DFT results

| Compound | Symmetry | Functional | Electron density of states mass [m_e] | Effective density of conduction states at 300 K [per cm³] | Distance to the next conduction band [eV] | Hole mass [m_e] | Hole density of states mass [m_e] | Effective density of valence states at 300 K [per cm³] |
|---|---|---|---|---|---|---|---|---|
| Li5Br4Cl | P3m1 | r²SCAN | 0.54 | 9.9e+18 | 0.17 | 3.0 | 3.0 | 1.3e+20 |
| tetragonal La2Ce2O5Se2 | #139 | r²SCAN | 39 | 6.1e+21 | 0.00 | 0.83 | 2.5 | 9.9e+19 |
| orthorhombic RbCuS | #62 | r2SCAN+rVV10 | 0.83 | 1.9e+19 | 0.07 | 1.0 | 5.4 | 3.2e+20 |
| CsLiSnBr6 | P312 | r2SCAN+rVV10 | 1.1 | 2.7e+19 | 3.27 | 4.2 | 16 | 1.6e+21 |